First-principles data

We ran optB88-vdW//r²SCAN+rVV10 on the reaction O-H* + Hf(OtBu)4 → O-Hf(OtBu)3* + tBuOH (Hf(OtBu)4 = tetrakis(tert-butoxo)hafnium) at a full inhibitor layer of bis(dimethylamino)dimethylsilane (bound by SiMe2(NMe2)2 + H* → SiC4H12N* + C2H7N; 2.1 per nm²) on amorphous SiO₂ with 4.1 OH/nm² (1.45 nm² periodic slab model) (remark: not checked against measurements; crowded by its periodic images; one patch of a glass that a learned potential made; the slab has a lower form) and found that its surface reaction barrier starting from the adsorbed state is 1.60 eV.
We ran RPBE//r²SCAN+rVV10 on the reaction SiHCl* → SiH* + Cl* (decomposition of an adsorbed fragment; the group's Cl moves to a surface Si atom that is two bonds from its site) bridging the two atoms of one dimer (Si and Si) on otherwise clean Si(001)-2×1 (2.36 nm² cell) (remark: r2SCAN+rVV10 missed its lab check on barriers) and found that its Ea is 0.79 eV and its reverse barrier is 0.64 eV.